Simulation summary

compound, case, functional, remark, integrated s spin density within the atom's PAW sphere [electrons], l = 1 projected spin population in the atom's PAW augmentation sphere [electrons]
amorphous InGaZnO4 of low density (4.75 g/cm³), "O atom (neighbours In at 2.05 Å (which has 3 O), In at 2.05 Å (5 O), In at 2.08 Å (4 O); 4.12 Å from the defect) at an O vacancy holding one H (charge 0; as H on metal; the missing O was bonded to 2 In and 1 Zn; nearest metals In at 2.1 Å, Zn at 2.5 Å, In at 2.5 Å, Zn at 2.6 Å and Zn at 3.7 Å)", LAK on r2SCAN geometries, a learned potential made the glass; this form is never the stable one in HSE06, 0.006, 0.066